First-principles data

With DFT-HSE06, we obtain for the neutral Au self-interstitial (Au_i) in AuCu5Sn5Bi (P1) (24-atom simulation cell, with respect to the elemental phases) (remark: doubtful: it includes the strain energy of another functional's geometry) an E_form of 0.41 eV.
With MS-B86bl, we obtain for a neutral interstitial Cu atom (Cu_i) in Pb4SSe3 (Pmm2) (32-atom simulation cell, with respect to the elemental phases) (remark: doubtful: it includes the strain energy of another functional's geometry) an E_form of 1.29 eV.
Calculations on a neutral Rb-site vacancy (V_Rb) in RbCuCl3 (I4/mmm) (40-atom simulation cell, with respect to the elemental phases) with DFT-PBEsol yield an E_form of 4.56 eV.
Calculations on a neutral Cd vacancy in OsCd2C6N6 (P-31m) (30-atom cell, from the pure elements) with DFT-r2SCAN yield an E_form of 5.71 eV.
Calculations on a neutral Cs vacancy in CsNi2F6 (I41/amd) (36-atom cell, from the pure elements) with r²SCAN+rVV10 (remark: doubtful: it includes the strain energy of another functional's geometry) yield an E_form of 6.14 eV.
With r²SCAN+D4, we obtain for a neutral Au vacancy (8-fold site) in Sr2Au3Ga4Bi (P-4m2) (30-atom cell, from the pure elements) an E_form of 0.56 eV.
With DFT-HSE06, we obtain for a neutral Pt vacancy in Ru6Pt (C2/m) (35-atom cell, Ru-rich) (remark: doubtful: it includes the strain energy of another functional's geometry) an E_form of 3.71 eV.
Calculations on the neutral Au self-interstitial (Au_i) in Au8Ag3Ga2 (Cmmm) (26-atom simulation cell, with respect to the elemental phases) with r²SCAN-L (remark: doubtful: it includes the strain energy of another functional's geometry) yield an E_form of -0.13 eV.
With DFT-HSE06, we obtain for a neutral Ca-site vacancy (V_Ca) in Ca2Pt3Cu (R-3m) (24-atom simulation cell, with respect to the elemental phases) (remark: doubtful: it includes the strain energy of another functional's geometry) an E_form of 2.04 eV.
With BLYP, we obtain for a neutral Al-on-Cu antisite defect (Al_Cu) in IrCu2Al3 (P4/mmm) (24-atom simulation cell, with respect to the elemental phases) (remark: doubtful: it includes the strain energy of another functional's geometry) an E_form of 1.41 eV.
With PET-OMat-S (machine-learned potential), we obtain for a neutral Au-on-Sc antisite (site 3 of 3) in Sc5Co2Au (Fmmm) (32-atom cell, from the pure elements) an E_form of -0.17 eV.
With r²SCAN+D3(BJ)-ATM+SOC, we obtain for a neutral Ti-on-Sn antisite in Ti6PdSn (Pm-3) (32-atom cell, from the pure elements) (remark: doubtful: it includes the strain energy of another functional's geometry) an E_form of 1.93 eV.
Calculations on a neutral Ag-site vacancy (V_Ag) (4-fold site) in Ag5F3Br2 (C2/m) (30-atom simulation cell, with respect to the elemental phases) with DFT-PBEsol yield an E_form of 0.27 eV.
Calculations on a neutral P-on-Al antisite defect (P_Al) (site 2 of 2) in Ga3Al4P7 (R3) (28-atom simulation cell, with respect to the elemental phases) with PET-OMat-S+D3(BJ) (machine-learned potential) yield an E_form of 2.92 eV.
Calculations on a neutral Al-site vacancy (V_Al) in YScPt4Al2 (P-6m2) (32-atom simulation cell, with respect to the elemental phases) with r²SCAN+SOC (remark: doubtful: it includes the strain energy of another functional's geometry) yield an E_form of 3.05 eV.
Calculations on the neutral Ba self-interstitial (Ba_i) in Li4Ba3Bi4 (C2/m) (33-atom simulation cell, with respect to the elemental phases) with DFT-PBEsol yield an E_form of 0.79 eV.
Calculations on a neutral Ge-on-Sn antisite (site 1 of 2) in Sn2Ge6Se7Te (Pm) (32-atom cell, from the pure elements) with MS0 (remark: doubtful: it includes the strain energy of another functional's geometry) yield an E_form of 0.39 eV.
Calculations on a neutral Hf-site vacancy (V_Hf) in Hf3RhCo2Al3 (P31m) (27-atom simulation cell, with respect to the elemental phases) with PET-OMat-S (machine-learned potential) yield an E_form of 3.37 eV.
With DFT-HSE06, we obtain for a neutral Sb-on-vanadium antisite defect (Sb_V) in VPd6Sb (P4/mmm) (32-atom simulation cell, with respect to the elemental phases) (remark: doubtful: it includes the strain energy of another functional's geometry) an E_form of -0.45 eV.
With DFT-PBEsol, we obtain for a neutral H interstitial in NbWIr6 (P-6m2) (24-atom cell, from the pure elements) an E_form of 0.64 eV.
Calculations on a neutral Pt-on-Ag antisite defect (Pt_Ag) (next to 6 Ag and 6 Pt) in Pt4Ag5 (I4/mmm) (27-atom simulation cell, Ag-rich chemical potentials) with DFT-PBEsol yield an E_form of 0.03 eV.
Calculations on a neutral N vacancy (next to 5 Ta) in Ta5MoN6 (P31m) (36-atom cell, from the pure elements) with DFT-HSE06 (remark: doubtful: it includes the strain energy of another functional's geometry) yield an E_form of 3.26 eV.
With optB88-vdW, we obtain for a neutral Te-on-Sn antisite defect (Te_Sn) (next to 5 Se and 1 Te) in Sn3Ge3Se5Te (P1) (36-atom simulation cell, with respect to the elemental phases) (remark: doubtful: it includes the strain energy of another functional's geometry) an E_form of 1.63 eV.
With r²SCAN-L, we obtain for a neutral Y-site vacancy (V_Y) (next to 3 As and 3 Te) in Y8As3Te4Se (R-3m) (32-atom simulation cell, with respect to the elemental phases) (remark: doubtful: it includes the strain energy of another functional's geometry) an E_form of 1.98 eV.